Calculated properties

At the DFT-LDA level, polar orthorhombic (Pca21) Hf0.5Zr0.5O2 with Be on 3.12% of the cation sites and compensating vacancies on 1.56% of the O sites ((111) film at -2% biaxial strain, one quasi-random Zr16Hf15BeO63 cell, single domain, axis 1 the long one and 3 along the polarization as counted from fluorite) (remark: not checked against measurements) shows a stiffness matrix element C11 of 423 GPa, a stiffness matrix element C22 of 401 GPa, a stiffness matrix element C33 of 378 GPa, a stiffness matrix element C23 of 143 GPa, a stiffness matrix element C13 of 145 GPa and a stiffness matrix element C12 of 181 GPa.
At the r2SCAN with semicore states level, a Zn atom (bonded to 5 O at 2.01 to 2.24 Å) in amorphous In-Ga-Zn-O (In:Ga:Zn = 1:1:2) (sample 4, generated by quenching, no defect introduced) (remark: such values missed their lab check; a learned potential made the glass) shows a ⁶⁷Zn quadrupole coupling constant (C_Q) of -8.5 MHz.
At the RPBE level, pseudomorphic Pd on Al(100) (remark: the same calculation in r2SCAN+rVV10 missed its lab check on wetting; this method wrongly makes the bulk metal magnetic) shows a ΔE per atom for adding monolayer 1 from unstrained bulk metal (< 0 for wetting) of -1.14 eV, an energy cost per atom of growing monolayer 2 from strain-free bulk metal of 0.15 eV, an energy cost per atom of growing monolayer 3 from strain-free bulk metal of 0.06 eV and a Δγ for the first monolayer, bulk-metal reference of -2.20 J m⁻².
According to DD-RSH-CAM, substitutional C on the Zn site (CZn) in zinc-blende ZnTe (remark: spin-orbit coupling matters here, and is left out) has an E(2+/+) - E$_{VBM}$ of 0.41 eV, an E$_{CBM}$ - E(2+/+) of 2.39 eV, an E(+/0) - E$_{VBM}$ of 0.77 eV, an E$_{CBM}$ - E(+/0) of 2.03 eV, an E(0/2−) - E$_{VBM}$ of 2.00 eV and an E$_{CBM}$ - E(0/2−) of 0.80 eV.
According to LC-ωPBE-D3(BJ)/SMD//B3LYP-D4, the aqueous cleavage of the Ge-O bond of Ge(OH)2F-OSiH3 (a cluster model of SiGe's oxide) by H3PO4 (3 further explicit waters, etchant at 1 mol/L, associative path) (remark: this method missed its lab check) has a ΔG‡ at 25 °C (maximum rise in G from the reactants or any prior minimum) of 49.0 kJ/mol and a decadic logarithm of the Eyring–Polanyi rate per bond in s⁻¹ at 25 °C with etchant at 1 mol dm⁻³ of 4.2.
According to PBEsol ΔSCF on r2SCAN+rVV10 geometries, an O atom (in C2H6InO3; bonded to O and In; accepting an H bond from O) of the adsorbed product of the step O-InMe2* + O3 → O-InMe(OOOMe)* (earlier: InMe3 binds at O-H and loses Me as CH4) on hydroxylated α-cristobalite SiO$_2$(101) (single silanols, 4.9 OH/nm²) (adsorbed at an areal density of 0.61/nm²) (remark: not checked against measurements; the product may have lower forms) has an O 1s BE shift (reference: O attached to O in O$_3$ vapor) of -3.76 eV.
At the PBEsol ΔSCF on r2SCAN+rVV10 geometries level, a C atom (bonded to H and 2 C; one of 5 alike) of intact adsorbed PhSH on bare Cu(111) (coverage 1.14 per nm²) (remark: not checked against measurements) shows a core-level C 1s binding-energy shift (relative to C bonded to H and 2 C in gaseous PhSH, 1.39 and 1.39 Å from its heavy neighbours, after adding the adsorbate-free surface's work function) of -0.98 eV.
At the harmonic transition-state theory on optB88-vdW//rev-vdW-DF2 level, the reaction TiCp2* + H* → Ti(Cp)* + CpH* on Al-terminated Al3Ti(110) (remark: the same calculation in rev-vdW-DF2 missed its lab check on barriers; a bond is so stretched that an adsorbate may be little more than its pieces; a lower path, on which other bonds change too, may exist; the barrier may be far too high, as the path may not begin at the reactant's lowest pose; the path may not begin at the reactant's pose; DFT didn't follow the whole path) shows a log10 of the forward rate constant in s⁻¹ at 200 °C, per site at unit coverages of 4.2, a log10 of the forward rate constant in s⁻¹ at 300 °C, per site at unit coverages of 5.6 and a log10 of the forward rate constant in s⁻¹ at 400 °C, per site at unit coverages of 6.7.
At the RPBE + dilute-defect thermodynamics level, Al vacancy in Al2La (Fd-3m) (remark: not checked against measurements) shows an effective defect formation energy in the stoichiometric compound at low temperature of 1.28 eV.
According to B2GP-PLYP-D3(BJ)//ωB97X-D3(BJ), the gas-phase dissociation InMe2(dmae) → InMe(dmae) + CH3 (dmae: 2-dimethylaminoethoxo) (remark: not checked against measurements) has a bond dissociation energy (BDE) at 0 K of 2.71 eV.
According to LDA + Landauer transport, the bcc Mo(110) / 28.3 O atoms per nm² / bcc W(110) junction (bottom → top, ε$_{max}$ = 0.3%, close-packed rows ∥) (remark: the same calculation in r2SCAN missed its lab check on sharp joins of pure metals; an idealized interface; its magnetic state is unsure) has a spin-up specific resistance of 25.4 fΩ m² and a specific resistance of the spin-down channel of 25.4 fΩ m².
According to LAK on r2SCAN geometries, an O atom (bonded to 2 In and 2 Ga at 1.91 to 2.16 Å) in amorphous In-Ga oxide (In:Ga = 1:1) (defect-free, quenched sample 3) (remark: such values missed their lab check; a learned potential made the glass) has a ¹⁷O quadrupolar coupling constant C_Q of 2.36 MHz.
According to optB88-vdW//rev-vdW-DF2, CHC(C)O(a) → CCO(a) + CH(a) on the rhodium (211) surface (remark: the same calculation in rev-vdW-DF2 missed its lab check) has an energy barrier for the surface reaction from the adsorbed initial state of 1.03 eV.
At the LC-ωPBE-D3(BJ)/SMD//B3LYP-D4 level, Ga-P bond breaking by H2O in the water-solvated Ga(OH)$_2$(H$_2$O)-PH$_2$ cluster model of GaP (no further explicit waters, etchant at 1 mol/L, hydrolysis) (remark: this method missed its lab check; in ωB97M-V/SMD it lies below a neighboring minimum, so is no barrier from that side; includes the metal's uptake of water; the metal may hold too few waters) shows a ΔG of TS2 vs. separated reactants (Ga–P cleavage, 25 °C) of 13.3 kJ/mol.
At the PBEsol ΔSCF on r2SCAN+rVV10 geometries level, an O atom (bonded to 2 Si of the surface; accepting an H bond from O) of reacted H2O2 (split into O (on Si) and H2O (with no bond to the surface)) on Si(100)-(2×1) with two H atoms per dimer, one at each end (adsorbed at an areal density of 0.85/nm²) (remark: not checked against measurements; other products may be lower) shows an O 1s CLS vs. gaseous H$_2$O$_2$ (O site bonded to H and O) of -4.74 eV.
According to r2SCAN+rVV10, ZnO (wurtzite), Li content 16.7% and Al content 16.7% of cation sites (no applied stress, one SQS realization with cell contents Zn$_{32}$Li$_8$Al$_8$O$_{48}$) has a Q$_{Bader}$(Zn), mean of 1.28 e, a Q$_{Bader}$(Li), mean of 0.89 e, a Q$_{Bader}$(Al), mean of 2.56 e and a Q$_{Bader}$(O), mean of -1.43 e.
At the r²SCAN level, an O atom (bonded to 2 Ga and 1 Zn at 1.85 to 2.05 Å) in amorphous Ga-Zn oxide (Ga:Zn = 1:1) (defect-free, quenched sample 2) (remark: such values missed their lab check; a learned potential made the glass) shows a ¹⁷O quadrupolar coupling constant C_Q of 5.49 MHz and an asymmetry η$_Q$ of the quadrupole coupling tensor of 0.33.
At the r²SCAN level, the 14 O atoms (those within 4 Å of the defect) at interstitial H (charge -1; as H on metal; nearest metals In at 1.8 Å, Ga at 2.8 Å, In at 3.1 Å, In at 3.1 Å and Zn at 3.2 Å) in low-density amorphous InGaZnO$_4$ (4.75 g/cm³) (remark: not checked against measurements; a learned potential made the glass; usually not the lowest form at this charge; without the cell's charged background, about 0.2 eV higher per unit of positive charge) shows an initial-state contribution to the mean oxygen 1s binding-energy shift from the same atoms in the absence of the defect of -0.21 eV.
At the PBE0-D3(BJ)/SMD//B3LYP-D4 level, the aqueous oxidation of the Si-Si bond of Si(OH)2F-SiH3 (a cluster model of silicon) by H2O2 (3 further explicit waters, etchant at 1 mol/L, multistep oxidation) (remark: this method missed its lab check; the change with temperature is unreliable) shows a decadic logarithm of the Eyring–Polanyi rate per bond in s⁻¹ at 80 °C with etchant at 1 mol dm⁻³ of 1.4.
At the r²SCAN level, the Ti-terminated rock-salt TiN(111) / Al-terminated θ-CuAl2(110) junction (listed from the bottom up, matched at 19:7 surface cells, strained by up to 1.4%, each crystal's close-packed rows turned from the last one's by 10°) (remark: an idealized interface) shows an interlayer spacing (between the lower TiN and the upper CuAl2) of 2.22 Å, a min. interfacial d(N-Al) (bottom TiN to top CuAl$_2$) of 3.34 Å, a min. interfacial d(N-Cu) (bottom TiN to top CuAl$_2$) of 3.31 Å, a min. interfacial d(Ti-Al) (bottom TiN to top CuAl$_2$) of 2.57 Å and a min. interfacial d(Ti-Cu) (bottom TiN to top CuAl$_2$) of 2.53 Å.
At the DD-PBE0 level, interstitial H in amorphous In-Zn-O with an In/Zn atomic ratio of 1/3 (sample #4 (153 atoms), Fermi level at the CBM, relative to ½H$_2$) (remark: a learned potential made the glass; not checked against measurements; includes a lasting rearrangement of the glass) shows a minimum formation energy across sites in the -1 charge state (O–H configuration with two electrons trapped nearby) of 0.72 eV.
According to r²SCAN, interstitial C at the metastable form of the Σ5 (310)[001] symmetric tilt grain boundary in θ-CuAl2 (most stable interstitial site, one solute atom per 0.91 nm²) (remark: not checked against measurements; a lower structure may exist) has a segregation energy referenced to an interstitial site in bulk CuAl$_2$ (negative values favor segregation) of -0.68 eV.
According to r2SCAN-D4/SMD//B3LYP-D4, the reaction H$_2$O + GeH(OH)(GeH$_3$)$_2$ → H$_2$ + Ge(OH)$_2$(GeH$_3$)$_2$ in aqueous solution (solutes in molecular (undissociated) form, 1 M in pure water, implicit solvation only) (remark: checked against only a few measurements) has a change in Gibbs energy on reaction at 25 °C of -23.2 kJ/mol.
According to transition-state theory on RPBE//r2SCAN+rVV10, the reaction ZrCl4 → ZrCl3* + Cl* (dissociative adsorption) on bare TiN(100) (1.16 nm² cell) (remark: r2SCAN+rVV10 missed its lab check on barriers; its electronic state is in doubt) has a log k (base 10, s⁻¹) referenced to the adsorbed state, T = 100 °C of -4.6, a log k (base 10, s⁻¹) referenced to the adsorbed state, T = 200 °C of -0.9, a log k (base 10, s⁻¹) referenced to the adsorbed state, T = 300 °C of 1.6 and a log k (base 10, s⁻¹) referenced to the adsorbed state, T = 400 °C of 3.4.